DFT results

When gaseous Pt(CO)2(NMe3) (name: dicarbonyl(trimethylamine)platinum) is calculated with ωB97M-V//ωB97X-D3(BJ), the change in cation energy upon geometry optimization from the neutral structure is -1.05 eV.
When gaseous Nb(SiMe3)Cl4 (name: tetrachloro(trimethylsilyl)niobium) is calculated with ωB97M-V//ωB97X-D3(BJ), the positive-ion energy change on relaxing from the neutral's geometry (ion undergoes rearrangement) is -2.24 eV and the anion energy change on optimisation from the neutral molecule's geometry is -0.48 eV.
We ran ωB97M-V//ωB97X-D3(BJ) on gaseous Cu(nacnac)(OH2) (name: aqua(N,N'-dimethyl-2,4-pentanediiminato)copper) (remark: a structure keeps a stray imaginary mode) and found that its change in cation energy upon geometry optimization from the neutral structure is -0.17 eV.
When gaseous GaCl2(iPr-amd) (name: dichloro(N,N'-diisopropylacetamidinato)gallium) is calculated with ωB97M-V//ωB97X-D3(BJ), the change in cation energy upon geometry optimization from the neutral structure is -0.30 eV.